Calculated properties

Q: What does TASK on r2SCAN geometries give for Ge:In (Fd-3m, [In] = 2.0×10²⁰ cm⁻³, 0.463% of Ge sites) (periodically repeated neutral dopants, lattice constants fixed at the undoped r2SCAN values, no SOC, L-point conduction band edge) (remark: the same calculation in HSE06 missed its lab check)?
A: The optical band gap widening is 0.297 eV, the optical (conductivity) effective mass of holes is 0.243 m_0 and the unscreened Drude plasma energy is 1.07 eV.

Q: What does r2SCAN+rVV10 give for the reaction MoCl5 → MoCl4* + Cl* at a full inhibitor layer of butylamine (bound by BuNH2 → C4H10N* + ½ H2; 5.6 per nm²) on clean (100) surface of TiN (lateral cell area: 1.78 nm²) (remark: not checked against measurements; from a constrained structure, not a true saddle)?
A: The transition-state energy relative to the separated reactants is -1.52 eV and the change in transition-state energy on inhibition, inhibited minus uninhibited, most favourable site on each surface is 4.11 eV.